At the r²SCAN shifted to the HSE06 gap level, CaRuO4 (#60) shows a refractive index at 589 nm (along a) of 2.72, a refractive index at 589 nm (along b) of 2.73 and a refractive index at 589 nm (along c) of 3.09.